First-principles data

the Ca2AuGa (110) surface (P4/mmm) (7.6 Å thick film) was studied in DFT-HSE06 (remark: doubtful), where its work function equals 3.3 eV.

the Hf6MoAl (100) surface (I4/mmm) (11.3 Å thick film) was studied in HSEsol, where its work function equals 4.1 eV.

Within HSEsol, the TiAg4 (100) surface (I4/m) (16.1 Å thick film) is found to have a work function of 4.4 eV.

Within DFT-r2SCAN, the Mg3Sc4Rh (110) surface (P4/mmm) (11.5 Å thick film) (remark: doubtful: the cells may be in different spin or electronic states, so their differences needn't come from the stated change) is found to have a work function of 3.5 eV.

the BiTeS2O (101) surface (P4/nmm) (11.3 Å thick film) was studied in r2SCAN+rVV10, where its work function equals 4.8 eV.

the CaY2As2 (100) surface (P4/mbm) (11.6 Å thick film) was studied in sX-LDA (remark: doubtful: this k-mesh is coarse for a metal), where its work function equals 3.8 eV.

The (110) surface of OsAl (Pm-3m) (10.6 Å film) was studied in HSEsol, where its work function equals 5.0 eV.

Within HISS, the (10-10) surface of Ti3Cu4Ge2 (P-62m) (15.9 Å film) is found to have a work function of 3.6 eV.

Within DFT-r2SCAN, the (110) surface of Y2ZnAl (Fm-3m) (5.0 Å film) is found to have a work function of 3.4 eV.

the La2PdAs (001) surface (Cmcm) (6.5 Å thick film) was studied in DFT-r2SCAN, where its work function equals 2.9 eV.

the Zr5C4N (010) surface (Immm) (4.6 Å thick film) was studied in DFT-PBEsol, where its work function equals 2.9 eV.

Within DFT-HSE06, the Hf4GaGeC2 (11-20) surface (P-6m2) (8.2 Å thick film) is found to have a work function of 3.4 eV.

Within optPBE-vdW, the Hf3Au2CuAl3 (10-10) surface (P-62m) (11.6 Å thick film) is found to have a work function of 4.2 eV.

The (100) surface of AgAl (P4/mmm) (7.1 Å film) was studied in vdW-DF, where its work function equals 3.8 eV.

Within DFT-HSE06, a (010) film of Ru3Ga2Al (approx. thickness: 13 Å, orientation: {110} (parent cubic basis)) is found to have a work function of 4.7 eV.

the LaRhSi (001) surface (P2_13) (6.3 Å thick film) was studied in DFT-PBEsol, where its work function equals 3.4 eV.

The (101) surface of Ta5Mo4 (I4/mmm) (12.1 Å film) was studied in DFT-r2SCAN, where its work function equals 3.8 eV.

The (100) surface of LaPdAgSn2 (P4/nmm) (4.6 Å film) was studied in rMS-RPBEl, where its work function equals 4.0 eV.

the Ti5Cr (100) surface (Cmmm) (6.7 Å thick film) was studied in DFT-r2SCAN, where its work function equals 4.5 eV.

Within DFT-HSE06, a (110) film of Ca2PdAu (t ≈ 10 Å, outermost Ca atoms replaced with Ba) is found to have a work function of 2.0 eV.

Within DFT-PBEsol, the TiTa2Mo3 (110) surface (P4/mmm) (9.0 Å thick film) is found to have a work function of 4.7 eV.

The (100) surface of CaMgGa2Al (I-4m2) (10.6 Å film) was studied in DFT-r2SCAN, where its work function equals 4.0 eV.

Within DFT-r2SCAN, a (100) film of Sc2Ni2In (thickness: approx. 7 Å, indexing: ordered cell, substitution: Cu for outermost Ni) is found to have a work function of 3.6 eV.

Within DFT-HSE06, a (10-10) film of ScZr2N3 (~11 Å slab cut parallel to {211} of the cubic parent structure, with O occupying the outermost N sites) is found to have a work function of 3.7 eV.

The (111) surface of cesium hexabromouranate(IV) (Fm-3m) (19.1 Å thick film) was studied in PBEsol+SOC (remark: doubtful), where its work function equals 4.0 eV.

Within DFT-r2SCAN, the Au2PdSn (100) surface (I-4m2) (8.2 Å thick film) is found to have a work function of 4.7 eV.

A (10-10) film of Sc3Ru2NiSn3 (about 13 Å thick (on the ordered crystal's own axes), with Lu for the outermost Sc) was studied in HISS+SOC, where its work function equals 3.8 eV.

Within DFT-r2SCAN, the (100) surface of Zr6AuAg (I4/mmm) (9.0 Å film) is found to have a work function of 3.9 eV.

the MgPdAuZn (110) surface (F-43m) (11.1 Å thick film) was studied in DFT-PBEsol, where its work function equals 4.4 eV.

the Ti2NiZn5 (100) surface (I4/mmm) (3.8 Å thick film) was studied in DFT-HSE06 (remark: doubtful), where its work function equals 3.9 eV.

the RuCoNi (110) surface (I4mm) (10.8 Å thick film) was studied in DFT (LDA), where its work function equals 4.9 eV.

A (100) film of CaPd2InGa (about 9 Å thick (on the ordered crystal's own axes), with Al for the outermost Ga) was studied in HSE12, where its work function equals 3.8 eV.